First-principles data

The initial uptake of tricarbonyl(1,3-cyclohexadiene)ruthenium after the inhibitor bis(dimethylamino)dimethylsilane (100 Pa; a full layer wherever it stays) on clean (100) face of TiN versus amorphous Si3N4 carrying 4.3 NH2 and 4.3 NH groups per square nanometer (p_precursor = 10 Pa) was studied in transition-state theory on r2SCAN+rVV10 (no better than guessing on published processes) (remark: this method missed its lab check on sticking probabilities; first steps on ideal surfaces, not a film's selectivity; one patch of a glass that a learned potential made; the limits are for a further step that takes 1 s or no time; the slab has a lower form; this approach missed its lab check on selectivity; uptake on TiN(100) is rough), where its lower end of the estimated range of log10 of the TiN(100) versus Si3N4 uptake-rate ratio at 350 °C equals 9.8 and its upper limit of the common logarithm of the ratio of the uptake rate on the (100) surface of TiN to that on Si3N4 at 350 °C equals 11.9.